Computed values

At the PBEsol level, tetragonal HgMg2SeTe2 in I-4m2 shows a hole mass (harmonic mean over directions) of 0.229 m_e, a shear modulus (Hill average) of 13.27 GPa, a Young's modulus (Hill average) of 35.94 GPa, an elastic constant C11 of 65.31 GPa and an elastic constant C12 of 27.51 GPa.
According to mBJ, rhombohedral InGa5N6 in R3 has a hole mass (harmonic mean over directions) of 0.535 m_e.
At the r2SCAN level, orthorhombic OsPAs in Pmn21 shows a hole mass (harmonic mean over directions) of 1.029 m_e.
According to PBE, rhombohedral AlGaP2 in R3m (+3.6% shear strain between [0001] and [1-100]) has a hole mass (harmonic mean over directions) of 0.284 m_e.
According to PBEsol+D3, trigonal Ga2PAs in P3m1 (+4.5% shear strain between [11-20] and [1-100]) has a hole mass (harmonic mean over directions) of 0.158 m_e, an energy relative to the unstrained cell of 6.255 meV/atom and a shear stress of 2.074 GPa.
According to PBEsol, rhombohedral NbTaLi2O6 in R3 (+3.6% uniaxial strain along [0001]) has a hole mass (harmonic mean over directions) of 1.729 m_e, an energy relative to the unstrained cell of 8.434 meV/atom and a uniaxial stress, positive in tension of 7.512 GPa.
According to LDA, cubic Al3GaN4 in P-43m has a hole mass (harmonic mean over directions) of 0.944 m_e.
At the PBEsol level, trigonal S (sulfur) in P3121 shows a hole mass (harmonic mean over directions) of 0.879 m_e.
According to r2SCAN+rVV10, monoclinic Pb4SSeTe2 in Pm (remark: doubtful) has a hole mass (harmonic mean over directions) of 0.165 m_e.
According to PW91, pyrargyrite (silver thioantimonite) in R3c (at 0.5 GPa) has a hole mass (harmonic mean over directions) of 0.526 m_e.
At the PBE level, rhombohedral CdMgS2 in R-3m (+1.5% biaxial strain in the (0001) plane, other dimensions held) shows a hole mass (harmonic mean over directions) of 0.710 m_e, an energy relative to the unstrained cell of 4.123 meV/atom and a mean in-plane stress, positive in tension of 2.441 GPa.
According to PBEsol, GaAlPAs in Pmm2 (-2.4% uniaxial strain along [010]) has a hole mass (harmonic mean over directions) of 0.212 m_e, an energy relative to the unstrained cell of 4.915 meV/atom and a uniaxial stress, positive in tension of -3.023 GPa.
According to PBE, monoclinic Ge2Bi2Te5 in Cm (remark: doubtful: the gap is so narrow that the bands may be inverted) has a hole mass (harmonic mean over directions) of 0.418 m_e.
According to PBEsol, orthorhombic Ti2Ag2Rb2PN3 in Fmm2 has a hole mass (harmonic mean over directions) of 0.986 m_e.
According to PBEsol, rhombohedral KNaNb2O6 (potassium sodium niobate) in R3m (+3.6% shear strain between [0001] and [1-100]) (remark: doubtful) has a hole mass (harmonic mean over directions) of 1.537 m_e.
At the RPBE level, rhombohedral AlGaIn2O6 in R3 (at 8 GPa) shows a hole mass (harmonic mean over directions) of 2.011 m_e.
According to r2SCAN+D3(BJ), orthorhombic Cd3HgS2Se2 in Pmm2 has a hole mass (harmonic mean over directions) of 0.238 m_e.
At the PBEsol level, monoclinic HfO2 in P21/c (-0.5% biaxial strain in the (100) plane) (remark: doubtful) shows a hole mass (harmonic mean over directions) of 2.442 m_e.
According to PBE, a sheet of Sc2SeTe2 (+2.4% uniaxial strain in its plane, at right angles to a shortest lattice vector) has a hole mass (harmonic mean over directions) of 0.194 m_e, an energy relative to the unstrained cell of 3.075 meV/atom and a uniaxial stress, positive in tension of 1.586 N/m.
According to PBE+D3(BJ), monoclinic InCuCl4 in P2/m (remark: doubtful) has a hole mass (harmonic mean over directions) of 4.107 m_e.
At the SCAN level, trigonal NaK3Se2O8 (+3% uniaxial strain along [1-100], other dimensions held) (remark: doubtful) shows a hole mass (harmonic mean over directions) of 4.935 m_e.
According to r2SCAN, tetragonal TaAlPb2O6 in P4/mmm has a hole mass (harmonic mean over directions) of 0.502 m_e.
According to PBE, hexagonal SnMgSc2O6 in P-6m2 has a hole mass (harmonic mean over directions) of 1.090 m_e.
According to PBE, X1-LSO has a hole mass (harmonic mean over directions) of 2.148 m_e.